Q: What does rev-vdW-DF2 give for triclinic NbWS₄ (space group P1, #1)?
A: The N(E) within ~0.4 eV of EF is 0.468 states/eV per atom.

Task: estimate the r²SCAN result for a neutral Mo antisite on the Ta site (next to 5 Mo and 9 Ta) in tetragonal TaMo (space group P4/nmm, #129) (32-atom supercell).
Answer: N(E) within ~0.4 eV of EF 0.640 states/eV per atom

Q: What does GGA-PBEsol give for P substituting for S in monoclinic Y₅Se₅S₂ (space group C2/m, #12) (1-in-6 replacement)?
A: The N(E) within ~0.4 eV of EF is 0.146 states/eV per atom.

Task: estimate the GGA-PBEsol result for a neutral missing Y atom in trigonal Y₃PtPd₂In₃ (space group P31m, #157) (27-atom supercell).
Answer: N(E) within ~0.4 eV of EF 0.635 states/eV per atom

Task: estimate the LDA result for WC-type TaN.
Answer: N(E) within ~0.4 eV of EF 0.074 states/eV per atom, modulus of rigidity (Hill average) 270.2 GPa, Young's modulus (Voigt–Reuss–Hill average) 658.4 GPa, elastic constant C11 711.6 GPa, elastic constant C12 237.4 GPa and elastic constant C13 175.4 GPa
In the lab, TaN (hcp) shows a Young's modulus of 575.6 GPa.

Task: estimate the OFR2 result for Pb substituting for Ga in tetragonal LaRhGa (space group P4/nmm, #129) (1-in-8 replacement).
Answer: N(E) within ~0.4 eV of EF 0.727 states/eV per atom

Task: estimate the TASK result for tetragonal Ti₅CN₄ (space group I4/mmm, #139).
Answer: N(E) within ~0.4 eV of EF 0.366 states/eV per atom

Q: What does BEEF-vdW give for Bi substituting for Te in 1T-TiTe₂ (1-in-18 replacement)?
A: The N(E) within ~0.4 eV of EF is 0.561 states/eV per atom.

Q: What does GGA-PBEsol give for a neutral missing Y atom in trigonal Y₃Ir₂NiAl₃ (space group P31m, #157) (27-atom supercell)?
A: The N(E) within ~0.4 eV of EF is 0.607 states/eV per atom.

Q: What does GGA-PBEsol give for triclinic Sc₄Cr₂MnReC₂Si₄ (space group P1, #1)?
A: The N(E) within ~0.4 eV of EF is 0.569 states/eV per atom, the degree of spin polarisation around EF is 3.70 %, the maximum site-projected spin moment is 0.606 Bohr magnetons and the mixing enthalpy with respect to Cm Sc₂CrMnCSi₂ and Cm Sc₂CrReCSi₂ is 0.978 meV per atom.

Q: What does GGA-PBEsol give for tetragonal Sc₄FeRh₃ (space group I4/mmm, #139)?
A: The N(E) within ~0.4 eV of EF is 0.524 states/eV per atom.

Q: What does r²SCAN give for a neutral C vacancy (site 1 of 4) in ZrNb4CrC6 (space group P2/m) (24-atom cell) (remark: not the ground state)?
A: The N(E) within ~0.4 eV of EF is 0.323 states/eV per atom, the degree of spin polarisation around EF is 7.30 %, the total spin moment per cell is 4.735 Bohr magnetons and the maximum site-projected spin moment is 2.433 Bohr magnetons.